Calculated properties

Task: estimate the GGA-PBEsol result for MgIn2 (I4/mmm) (+3% uniaxial strain along [110]).
Answer: average strain perpendicular to the loading direction -1.235 %